Crystal & Symmetry & System & Method & Result \\
\hline
V2GaC & P63/mmc & +3% biaxial strain in the (0001) plane, other dimensions held & r2SCAN meta-GGA & density of states within about 0.2 eV of the Fermi level 0.589 states/eV per atom; energy relative to the unstrained cell 26.45 meV/atom; mean in-plane stress, positive in tension 11.31 GPa \\
NaGaPbO$_4$ & I-4, tetragonal & - & MACE-MPA-0 (machine-learned potential) & volume 17.6 Å³/atom \\